First-principles data

DFT-PBEsol predicts that the solute Al on the (0001) surface of Ru (P63/mmc) (unreconstructed, with the A step (close-packed, with a square microfacet), on the vicinal (01-19) surface with terraces 10.5 Å wide on average, between A and B steps in turn, one Al per 8.1 Å of step, with Al in place of a top-layer Ru atom at the step's foot) has a height above the unrelaxed step edge of -1.97 Å, an offset from the unrelaxed step edge towards the lower terrace of 1.61 Å and a shortest Al-Ru distance of 2.64 Å.

DFT-PBEsol predicts that the H adatom on the (111) surface of Cu (Fm-3m) (unreconstructed, with the B step (close-packed, with a triangular microfacet), on the vicinal (332) surface with terraces 11.7 Å wide, one H per 7.6 Å of step, with H at the step, bonded to 2 Cu of the step's foot, 1 Cu of the terrace and 1 Cu of the step's edge) has a height above the unrelaxed step edge of -0.99 Å, an offset from the unrelaxed step edge towards the lower terrace of 1.51 Å and a shortest H-Cu distance of 1.80 Å.

DFT-PBEsol gives the solute In on the (111) surface of Pd (Fm-3m) (unreconstructed, with the B step (close-packed, with a triangular microfacet), on the vicinal (332) surface with terraces 12.7 Å wide, one In per 8.2 Å of step, with In in place of a top-layer Pd atom at the step's foot) a height above the unrelaxed step edge of -2.08 Å, an offset from the unrelaxed step edge towards the lower terrace of 0.90 Å and a shortest In-Pd distance of 2.70 Å.

DFT-PBEsol gives the O adatom on the (111) surface of Rh (Fm-3m) (surface: unreconstructed (557), step type: A, terrace width: 13.1 Å, step length per O: 8.0 Å, site: fcc hollow at step, coordination: 1 Rh (terrace) + 2 Rh (step foot)) a height above the unrelaxed step edge of -0.89 Å, an offset from the unrelaxed step edge towards the lower terrace of 2.40 Å and a shortest O-Rh distance of 1.97 Å.